DFT results

Crystal & Symmetry & Theory & Remark & Pugh ratio (K/G) & P-wave velocity V$_P$ [km s⁻¹] & v$_t$ [km s⁻¹] & v$_m$ [km s⁻¹] & T$_{Debye}$ [K] & κ$_L$,min [W/m·K] \\
\hline
AgCaPdSn & F-43m, #216 & r2SCAN meta-GGA & metallic, and in good metals electrons carry most of the heat & 3.90 & 3.70 & 1.62 & 1.82 & 200 & 0.52 \\
CaIn$_2$LaMg$_2$ & P-3m1, #164 & r2SCAN meta-GGA & metallic, and in good metals electrons carry most of the heat & 1.30 & 4.20 & 2.59 & 2.86 & 281 & 0.57 \\